Crystal; Symmetry; System; Functional; Remark; Ionisation energy [eV]
MgAl2Se4; -; In substituting for Al in a sheet, 1 in 8; HISS; -; 5.89
tin germanide (SnGe3); Cmcm, #63; (001) surface plane, 8.3 Å film, hydrogen-capped; HISS; doubtful: this k-mesh is coarse for a metal; 4.94
lanthanum copper sulfide (LaCuS2); P3m1, #156; (11-20) surface plane, 8.1 Å film; LDA; -; 4.17
magnesium mercury telluride (MgHgTe2); Pmn2_1, #31; (100) surface plane, 11.5 Å film; PBEsol; -; 5.31
MoWS2Te2; Pm, #6; free-standing 2D crystal, 1 layer; r²SCAN+rVV10; -; 5.19
CaPS3; R-3; sheet, 3 layers; HISS; -; 7.94
Mg2Si; Fm-3m; (111) surface, 3.7 Å film; HSE06@PBE; -; 3.88
Cd2MgSTe2; P3m1, #156; (11-20) surface plane, 8.8 Å film; r²SCAN+D4; -; 5.91
monoclinic Cu2SiS3; Cc, #9; (010) surface plane, 16.6 Å film; MGGAC; -; 5.61
sodium thallium iodide (Na4TlI5); Immm, #71; (010) surface plane, 6.6 Å film; PBEsol; -; 5.67
AlInAsSb; Pmn2_1, #31; (100) surface plane, 10.8 Å film; HSE12; -; 5.50
double perovskite strontium ferromolybdate; I4/m, #87; (100) surface plane, 5.5 Å film; HSE06; -; 3.99
HfSi2C3; Imm2, #44; (100) surface plane, 9.6 Å film; PBEsol; -; 4.47
WSTe; -; W_Te⁰ in a sheet, 48-atom cell; PBEsol; doubtful; 4.87
hafnium tin platinum selenide (HfSnPtSe6); -; Pb_Sn in a sheet, 1 in 4; HISS; -; 6.61
CsSnF2Br; Cm; (010) surface, 10.7 Å film; LDA; -; 5.89
lithium silver molybdenum oxide (LiAgMoO4); I-4, #82; (100) surface plane, 7.6 Å film; PBEsol; -; 6.79
tantalum vanadium molybdenum oxide (TaVMo2O11); R3m, #160; free-standing 2D crystal, 2 layers; HSE06+D3; doubtful; 9.91
magnesium manganese chloride (Mg2MnCl6); -; S_Cl (next to 1 Mg and 2 Mn) in a sheet, 1 in 18; r²SCAN; doubtful; 6.27
MgZrNi2Bi2 intermetallic; I-42d, #122; (110) surface plane, 10.9 Å film; r²SCAN+rVV10; -; 4.03
rubidium potassium carbide (RbKC2); Pnma, #62; (010) surface plane, 8.6 Å film; PBEsol; -; 3.53
Mg3ZnO4; Cm; (010) surface, 8.2 Å film; LDA; -; 5.79
NdTeCl; -; (001)-oriented film, about 8 Å thick; MS0; -; 6.06
HfZrS4; -; neutral Zr vacancy in a sheet, 24-atom cell; HSE06; -; 7.02
barium indium tantalum oxide (BaInTaO5); -; (110)-oriented film, about 11 Å thick (on the ordered crystal's own axes); HSE06; -; 6.37
CsPdBr3; C2/c; (110) surface, 6.3 Å film; N12; -; 4.78
alpha-quartz germania; -; (10-11) surface plane, 6.9 Å film; HSE06; -; 8.83
HgCuSI; Pna2_1, #33; (100) surface plane, 10.6 Å film; r²SCAN; -; 5.31
bismuth indium telluride (Bi3InTe6); Cmc2_1, #36; (110) surface plane, 9.6 Å film; PBEsol; -; 5.30
Pb4S3Se; P2_1/m, #11; (100) surface plane, 7.9 Å film; MS2; -; 4.70
Hf4ZrS8Te2; -; sheet; HSE06; -; 5.51
calcium manganese iodide (Ca2MnI6); P-31m, #162; free-standing 2D crystal, 2 layers; rVV10; -; 6.00